CuIn4SbS8 (space group R3m) by r2SCAN+SOC (remark: The undoped crystal's own electrons and holes change the coefficient by 10 μV/K or more up to 10²⁰ per cm³ at 300 K, up to 10²⁰ at 600 K and up to 10²¹ at 900 K, and the second set's often at heavier doping and lower temperature too. Those values, of which some even have their sign reversed, hang on the gap, and on giving electrons and holes the same relaxation time. r2SCAN usually makes a gap too narrow. HSE06 gives these bands a gap of 0.36 eV) → a-axis Seebeck coefficient α_a (undoped, T = 300 K) -30 μV K⁻¹, a-axis Seebeck coefficient α_a (undoped, T = 600 K) -37 μV K⁻¹, a-axis Seebeck coefficient α_a (undoped, T = 900 K) -45 μV K⁻¹, Seebeck coefficient S_c of the undoped material at 300 K -37 μV K⁻¹, Seebeck coefficient S_c of the undoped material at 600 K -46 μV K⁻¹, Seebeck coefficient S_c of the undoped material at 900 K -56 μV K⁻¹
rhombohedral MgMnN2 (space group R-3m) by r2SCAN meta-GGA → average volume per atom 9.0 Å³/atom
CuCd2GaSe4 (space group I-42m) by r2SCAN+rVV10 → root-mean-square displacement of copper along the c axis at 298 K 0.146 Å, root mean square atomic displacement (Cu, ⊥ c, 298 K) 0.143 Å, root-mean-square displacement of cadmium along the c axis at 298 K 0.128 Å, root mean square atomic displacement (Cd, ⊥ c, 298 K) 0.137 Å, root-mean-square displacement of gallium along the c axis at 298 K 0.107 Å, root mean square atomic displacement (Ga, ⊥ c, 298 K) 0.110 Å
monoclinic Ga3SiCN3 (space group Pm), temperature: 300 K by r2SCAN meta-GGA → phononic part of the thermal conductivity 130 W/m-K, isotopically pure lattice thermal conductivity 140 W/m-K, lattice thermal conductivity κ_L for 100 nm grains 30 W/m-K, lattice thermal diffusivity 54 mm²/s, isochoric heat capacity per unit volume 2.47 MJ/(m³ K), C_v-weighted anharmonic phonon linewidth as % of frequency 0.29
trigonal SrScIrO6 (space group P312), temperature: 600 K by r2SCAN meta-GGA → frequency at 50% cumulative lattice thermal conductivity 53 cm⁻¹, frequency at 90% cumulative lattice thermal conductivity 239 cm⁻¹
rhombohedral RbNdSe2 (space group R-3m), electron transport by r2SCAN+SOC → Seebeck coefficient at 900 K and a carrier concentration of 1e+18 cm⁻³ -679 μV K⁻¹, Seebeck coefficient at 900 K and a carrier concentration of 1e+19 cm⁻³ -481 μV K⁻¹, Seebeck coefficient at 900 K and a carrier concentration of 1e+20 cm⁻³ -286 μV K⁻¹, Seebeck coefficient at 900 K and a carrier concentration of 1e+21 cm⁻³ -118 μV K⁻¹
monoclinic GdZrF7 (space group P21) by r2SCAN meta-GGA → E_f -4.18 eV per atom
orthorhombic cesium sulphate by r2SCAN meta-GGA → specific heat c_v at 298 K 0.353 J/(g K)
MgPd2F8 (space group C2/m) by r2SCAN and HSE06 → low-frequency dielectric constant 6.2
orthorhombic MgZn2S3 (space group Cmc21) by r2SCAN meta-GGA → temperature coefficient of the band gap at 300 K -0.66 meV/K, zero-point motion correction to the bandgap -171 meV, band gap renormalization at 300 K -298 meV, E_g(300 K) − E_g(0 K) -127 meV, isotropic average of the electronic dielectric tensor 4.80
rhombohedral SnP2Se6 (space group R3), temperature: 300 K by r2SCAN+rVV10 → Λ_median of heat-carrying phonons 46 nm, median phonon group velocity (heat-carrying modes) 1.9 km/s, median lifetime of heat-carrying phonons 20 ps
CaRhIn4 (space group Pmma) by HSE06+SOC → 300 K thermoelectric power (TEP) without doping 1 μV K⁻¹, 600 K thermoelectric power (TEP) without doping 1 μV K⁻¹, 900 K thermoelectric power (TEP) without doping 2 μV K⁻¹
tetragonal Cu2MgSiTe4 (space group I-42m), p-type carriers by HSE06+SOC → maximum power factor per unit relaxation time (PF/τ) at 300 K 5.5 ×10¹⁰ W/(m K² s), maximum power factor per unit relaxation time (PF/τ) at 600 K 18 ×10¹⁰ W/(m K² s), maximum power factor per unit relaxation time (PF/τ) at 900 K 38 ×10¹⁰ W/(m K² s)
rock-salt CdS (space group Fm-3m), S 2p3/2 core level by HSE06 hybrid DFT → core-level-to-VBM binding energy difference 159.77 eV
hexagonal Co3SnGe2 (space group P6/mmm) by r2SCAN meta-GGA → intrinsic resistivity at 300 K 8.9 μΩ-cm
trigonal thulium oxysulfide (Tm2O2S) (space group P-3m1), p-type carriers by r2SCAN+SOC → Seebeck coefficient at 300 K and a carrier concentration of 1e+18 cm⁻³ 563 μV K⁻¹, Seebeck coefficient at 300 K and a carrier concentration of 1e+19 cm⁻³ 368 μV K⁻¹, Seebeck coefficient at 300 K and a carrier concentration of 1e+20 cm⁻³ 189 μV K⁻¹, Seebeck coefficient at 300 K and a carrier concentration of 1e+21 cm⁻³ 65 μV K⁻¹